DFT results

When intermetallic MgAg3 (P63/mmc, no. 194) is calculated with GGA-PBEsol, the electronic density of states near the Fermi level (within about 0.2 eV) is 0.265 states/eV per atom.

When intermetallic Ta2NbWRu2 (Cmmm, no. 65) is calculated with r²SCAN+SOC, the electronic density of states near the Fermi level (within about 0.2 eV) is 0.637 states/eV per atom.